Computed values

LAK on r2SCAN geometries run on InGaZnO4 in a low-density amorphous state at 4.75 g/cm³, In atom (neighbours O at 2.13, 2.15, 2.15, 2.24, 2.29 and 2.50 Å; nearest metal Ga at 3.09 Å; 2.07 Å from the defect) at an O vacancy (charge +1; the missing O was bonded to 1 In, 1 Ga and 2 Zn; nearest metals Ga at 2.0 Å, In at 2.1 Å, Zn at 2.7 Å, Zn at 2.8 Å and In at 3.3 Å) (remark: a learned potential made the glass; this form is never the stable one in HSE06) finished: s contribution to the local spin moment in the PAW sphere = 0.004 electrons, p-electron spin moment of the atom within its PAW sphere = 0.001 electrons, spin-up minus spin-down d occupation in the atom's PAW sphere = 0.001 electrons